Simulation summary

At the PBEsol level, B substituting for S (6-fold site) in V3S4 in P63/m (1 in 16) shows a DOS near E_F (about ±0.4 eV) of 0.567 states/eV per atom.

According to LDA, a thin film exposing the (100) face of CaCo2P2 (thickness: approx. 8 Å, indexing: ordered cell) has a DOS near E_F (about ±0.2 eV) of 0.805 states/eV per atom.

According to r2SCAN, BaPbCl4 in P4/mmm has a unit-cell edge length a of 5.059 Å and a cell parameter along the c axis of 7.187 Å.

At the PBEsol level, NbMoCoAl9 in P312 shows a unit-cell edge length a of 4.889 Å and a cell parameter along the c axis of 8.682 Å.

According to PET-MAD-S 1.6 (machine-learned potential), Ag3Cd2HgP3S12 in C2 has a mean atomic volume of 24.6 A^3/atom.

According to HSE12s, a thin film exposing the (0001) face of Pt3Ag2 (≈12 Å thick, Pt → Ni substitution at the outermost Pt sites) has a calculated VBM–CBM gap of 0.00 eV.

According to r2SCAN, YMn3Al2Ga2O12 in C2/m (remark: not the ground state) has a net magnetization of 0.60 μB/atom.

According to LDA, the (110) surface of V2WFe in Fm-3m (10.4 Å film) has a net magnetization of 0.12 μB/atom.

According to vdW-DF-cx, a neutral Ca-on-Pd antisite defect (Ca_Pd) in Ca2PdIn in P4/mmm (32-atom supercell, referenced to the pure elements) (remark: doubtful: it includes the strain energy of another functional's geometry) has an E_form of 1.92 eV.

At the LDA level, ScBi3O6 in P21/c shows an electron effective mass m* of 0.52 mₑ.

According to PBEsol, Mn2FeGe in F-43m (remark: doubtful) has a θ_D from the mean sound velocity of 549.8 K.

According to N12, Co4NiAg3 in Cmmm has a formation energy from the elements of 0.40 eV/atom.

According to HSE06, Te-site N (N_Te) (site 2 of 2) in ScTe in P63/mmc (1 out of 16) has a DOS near E_F (about ±0.4 eV) of 0.433 states/eV per atom.

At the PBEsol level, the (11-20) face of UPt2Sn in P63/mmc (8.3 Å thick film) shows a ⟨d_NN⟩ of 2.665 Å, a geometric slab thickness excluding atomic radii of 6.511 Å and a minimum interatomic distance of 2.617 Å.

At the rev-vdW-DF2 level, TaVCdBr6 in Cm (remark: doubtful: the cell and its end members may not have kept one structure) shows a V2CdBr6–Ta2CdBr6 mixing energy (C2/m endmembers as reference) of 48.89 meV atom⁻¹.

According to PET-OMAD-S (machine-learned potential), the (010) surface of RbAu2PSe4 in I222 (16.0 Å film) has a surface energy of 0.09 J/m^2.